According to PBE, ordered Sn0.5Ge0.5Se0.75Te0.25 in Pmmm has a ΔHf of -0.2 eV/atom.
According to r²SCAN, Ba2SrHf3O9 in P4/mmm has a ΔHf of -3.6 eV/atom.